Computed values

KInCr2O8 (R-3) by r2SCAN meta-GGA => mean atoms-in-molecules (AIM) basin volume for K 19.6 Å3, mean atoms-in-molecules (AIM) basin volume for In 11.4 Å3, mean atoms-in-molecules (AIM) basin volume for Cr 7.2 Å3, mean atoms-in-molecules (AIM) basin volume for O 15.8 Å3
ScMn6GaSn5 (#187) by r2SCAN meta-GGA => mean atoms-in-molecules (AIM) basin volume for Sc 12.8 Å3, mean atoms-in-molecules (AIM) basin volume for Mn 14.0 Å3, mean atoms-in-molecules (AIM) basin volume for Ga 19.9 Å3, mean atoms-in-molecules (AIM) basin volume for Sn 24.0 Å3
AlSnSe (#166) by r2SCAN+rVV10 => mean atoms-in-molecules (AIM) basin volume for Al 9.6 Å3, mean atoms-in-molecules (AIM) basin volume for Sn 33.1 Å3, mean atoms-in-molecules (AIM) basin volume for Se 41.5 Å3
CsCaH2F (P4/mmm) by r2SCAN meta-GGA => mean atoms-in-molecules (AIM) basin volume for Cs 35.1 Å3, mean atoms-in-molecules (AIM) basin volume for Ca 13.5 Å3, mean atoms-in-molecules (AIM) basin volume for H 14.9 Å3, mean atoms-in-molecules (AIM) basin volume for F 16.7 Å3
H2ICl2 (#15) by r2SCAN+rVV10 => mean atoms-in-molecules (AIM) basin volume for H 4.2 Å3, mean atoms-in-molecules (AIM) basin volume for I 45.3 Å3, mean atoms-in-molecules (AIM) basin volume for Cl 35.1 Å3
Ce2PdCuSb4 (#115) by r2SCAN+rVV10 => mean atoms-in-molecules (AIM) basin volume for Ce 21.2 Å3, mean atoms-in-molecules (AIM) basin volume for Pd 19.6 Å3, mean atoms-in-molecules (AIM) basin volume for Cu 14.6 Å3, mean atoms-in-molecules (AIM) basin volume for Sb 28.9 Å3
Pd7GaTe2 (I4/mmm) by r2SCAN meta-GGA => mean atoms-in-molecules (AIM) basin volume for Pd 17.3 Å3, mean atoms-in-molecules (AIM) basin volume for Ga 12.1 Å3, mean atoms-in-molecules (AIM) basin volume for Te 21.9 Å3
Sc6Sn2P (#189) by r2SCAN meta-GGA => mean atoms-in-molecules (AIM) basin volume for Sc 14.3 Å3, mean atoms-in-molecules (AIM) basin volume for Sn 39.8 Å3, mean atoms-in-molecules (AIM) basin volume for P 31.2 Å3